Calculated properties

* Mg<sub>3</sub>In<sub>5</sub> (Cm): r2SCAN maximum ρλ over the transport axes 19.4 ×10⁻¹⁶ Ω m²
* Ba2YNbO6 (Pn-3): r2SCAN E(VB) − E(VB−1) 0.00 eV